The (1 0 0) face of AlPd2Sr2 (Fdd2) (7.7 Å thick film) was studied in DFT-PBEsol, where its density of states within about 0.2 eV of the Fermi level equals 0.707 states/eV per atom.

Within DFT-PBEsol, the (0001) surface of Ti2Pt3Zn2 (R-3m) (6.6 Å film) is found to have a density of states within about 0.2 eV of the Fermi level of 0.606 states/eV per atom.

The (11-20) face of AlAg5 (P-3m1) (8.7 Å thick film) was studied in r2SCAN+SOC (remark: doubtful), where its density of states within about 0.2 eV of the Fermi level equals 0.363 states/eV per atom.

Within BLYP, the (0001) surface of RhAl3 (P63/mmc) (15.5 Å film) is found to have a density of states within about 0.2 eV of the Fermi level of 0.475 states/eV per atom.

Within DFT-r2SCAN, HfMoAs (P-62m) is found to have a density of states within about 0.2 eV of the Fermi level of 0.347 states/eV per atom.

Within DFT-r2SCAN, the (1 0 0) face of Au3Ti2 (P4/nmm) (10.1 Å thick film) is found to have a density of states within about 0.2 eV of the Fermi level of 0.633 states/eV per atom, a spin polarisation near the Fermi level of 13.13 % and a largest spin moment on one atom of 1.082 μB.

Within r2SCAN+SOC, the (0 1 0) face of Hf2YCa3As6 (C2/m) (11.9 Å thick film) is found to have a density of states within about 0.2 eV of the Fermi level of 0.351 states/eV per atom.

Within MS1, the (11-20) face of SnScO2 (R-3m) (4.8 Å thick film) is found to have a density of states within about 0.2 eV of the Fermi level of 0.158 states/eV per atom.

The (1 1 0) face of Zn4Pd5Ta (P4/mmm) (4.0 Å thick film) was studied in DFT-HSE06, where its density of states within about 0.2 eV of the Fermi level equals 0.426 states/eV per atom.

The (1 1 0) face of AgAuMg2 (Fm-3m) (11.5 Å thick film) was studied in DFT-PBEsol, where its density of states within about 0.2 eV of the Fermi level equals 0.364 states/eV per atom.

The (101) surface of Sc3RhAu2 (P4/mmm) (9.4 Å film) was studied in HSE12s+SOC (remark: doubtful), where its density of states within about 0.2 eV of the Fermi level equals 0.566 states/eV per atom.

Within DFT-HSE06, the (11-20) surface of SrCaRhGa (R3m) (8.5 Å film) (remark: doubtful) is found to have a density of states within about 0.2 eV of the Fermi level of 0.505 states/eV per atom.

The (10-10) face of Al3IrCa3Si2 (P-62m) (11.8 Å thick film) was studied in r2SCAN+rVV10, where its density of states within about 0.2 eV of the Fermi level equals 0.567 states/eV per atom.

Within DFT-PBEsol, the (1 1 0) face of AgPtLa2Mg4 (Amm2) (5.8 Å thick film) is found to have a density of states within about 0.2 eV of the Fermi level of 0.835 states/eV per atom.

Within DFT-r2SCAN, ZnCaSr4 (P4/mmm) is found to have a density of states within about 0.2 eV of the Fermi level of 1.135 states/eV per atom, a shear modulus (Hill average) of 9.73 GPa, a Young's modulus (Hill average) of 24.29 GPa, an elastic constant C11 of 36.57 GPa, an elastic constant C12 of 1.33 GPa and an elastic constant C13 of 10.40 GPa.

The (1 1 0) face of Al4AgNi3 (P4/mmm) (8.1 Å thick film) was studied in DFT-PBEsol (remark: doubtful), where its density of states within about 0.2 eV of the Fermi level equals 0.504 states/eV per atom.